Calculated properties

r2SCAN predicts that Ag5AuMg2 (space group Pbam) has an Ag 4d electron count per atom (filled states) of 9.9, a DOS-weighted average of E − EF over occupied Ag 4d states of -5.09 eV, an Au 5d electron count per atom (filled states) of 9.8 and a DOS-weighted average of E − EF over occupied Au 5d states of -4.83 eV. r2SCAN predicts that IrRh3Sb4Sr2 (space group P-4m2) has a Sb 5p electron count per atom (filled states) of 3.5 and a DOS-weighted average of E − EF over occupied Sb 5p states of -3.87 eV. r2SCAN gives Ca2GaGe4Pd3 (space group P-4m2) a Ge 4s electron count per atom (filled states) of 1.5, a DOS-weighted average of E − EF over occupied Ge 4s states of -8.72 eV, a Ge 4p electron count per atom (filled states) of 3.0 and a DOS-weighted average of E − EF over occupied Ge 4p states of -3.24 eV. r2SCAN predicts that Au8In (space group I4/mmm) has an Au 5d electron count per atom (filled states) of 9.7, a DOS-weighted average of E − EF over occupied Au 5d states of -4.49 eV, an In 5s electron count per atom (filled states) of 1.3, a DOS-weighted average of E − EF over occupied In 5s states of -6.36 eV, an In 5p electron count per atom (filled states) of 2.4 and a DOS-weighted average of E − EF over occupied In 5p states of -4.46 eV. r2SCAN predicts that HfFe3Ge2 (space group P63/mmc) has a Ge 4p electron count per atom (filled states) of 3.2 and a DOS-weighted average of E − EF over occupied Ge 4p states of -4.04 eV. r2SCAN predicts that O3RbTc (space group P-1) has a Rb 4p electron count per atom (filled states) of 6.0, an occupied Rb 4p band center relative to the valence band maximum of -10.61 eV, a Tc 4d electron count per atom (filled states) of 4.7, an occupied Tc 4d band center relative to the valence band maximum of -5.08 eV, an O 2p electron count per atom (filled states) of 4.8 and an occupied O 2p band center relative to the valence band maximum of -4.30 eV. r2SCAN gives Er2Pd2In (space group P4/mbm) an In 5p electron count per atom (filled states) of 2.3 and a DOS-weighted average of E − EF over occupied In 5p states of -2.29 eV. r2SCAN predicts that C3In3Ta2V4 (space group C2/c) has a Ta 5d electron count per atom (filled states) of 4.0, a DOS-weighted average of E − EF over occupied Ta 5d states of -3.53 eV, a V 3d electron count per atom (filled states) of 3.9, a DOS-weighted average of E − EF over occupied V 3d states of -2.40 eV, an In 5s electron count per atom (filled states) of 1.1 and a DOS-weighted average of E − EF over occupied In 5s states of -6.25 eV. r2SCAN predicts that MoNi4Rh (space group C2/m) has a Mo 4d electron count per atom (filled states) of 5.3, a DOS-weighted average of E − EF over occupied Mo 4d states of -3.41 eV, a Ni 3d electron count per atom (filled states) of 8.8, a DOS-weighted average of E − EF over occupied Ni 3d states of -2.18 eV, a Rh 4d electron count per atom (filled states) of 8.3 and a DOS-weighted average of E − EF over occupied Rh 4d states of -3.46 eV. r2SCAN gives Al4GeS7 (space group Pmn21) an Al 3p electron count per atom (filled states) of 1.6, a Ge 4s electron count per atom (filled states) of 1.8, an occupied Ge 4s band center relative to the valence band maximum of -6.05 eV, a Ge 4p electron count per atom (filled states) of 1.7, a S 3p electron count per atom (filled states) of 4.7 and an occupied S 3p band center relative to the valence band maximum of -2.34 eV. r2SCAN gives CaGa6 (space group P4/mmm) a Ga 4s electron count per atom (filled states) of 1.0, a DOS-weighted average of E − EF over occupied Ga 4s states of -6.83 eV, a Ga 4p electron count per atom (filled states) of 2.2 and a DOS-weighted average of E − EF over occupied Ga 4p states of -3.67 eV. r2SCAN gives Y5Zr (space group Amm2) an Y 4d electron count per atom (filled states) of 2.1, a DOS-weighted average of E − EF over occupied Y 4d states of -0.98 eV, a Zr 4d electron count per atom (filled states) of 3.0 and a DOS-weighted average of E − EF over occupied Zr 4d states of -0.84 eV. r2SCAN predicts that CdLu3N (space group Pm-3m) has a N 2p electron count per atom (filled states) of 4.1 and a DOS-weighted average of E − EF over occupied N 2p states of -4.22 eV. r2SCAN gives Ga3GeNa3O8 (space group R-3m) a Ga 4s electron count per atom (filled states) of 0.5, an occupied Ga 4s band center relative to the valence band maximum of -4.99 eV, a Ga 4p electron count per atom (filled states) of 0.7, an occupied Ga 4p band center relative to the valence band maximum of -3.00 eV, a Ge 4s electron count per atom (filled states) of 0.6 and an occupied Ge 4s band center relative to the valence band maximum of -6.64 eV. r2SCAN gives TlCdO(AsO4) (space group C2/c) an As 4s electron count per atom (filled states) of 0.5, an occupied As 4s band center relative to the valence band maximum of -8.36 eV, an As 4p electron count per atom (filled states) of 1.2, an occupied As 4p band center relative to the valence band maximum of -4.57 eV, an O 2p electron count per atom (filled states) of 5.0 and an occupied O 2p band center relative to the valence band maximum of -2.41 eV. r2SCAN gives Hf2P4ScTi (space group P2/m) a Sc 3d electron count per atom (filled states) of 2.0, a DOS-weighted average of E − EF over occupied Sc 3d states of -3.47 eV, a Hf 5d electron count per atom (filled states) of 3.1, a Ti 3d electron count per atom (filled states) of 2.9, a DOS-weighted average of E − EF over occupied Ti 3d states of -2.68 eV and a P 3p electron count per atom (filled states) of 3.9.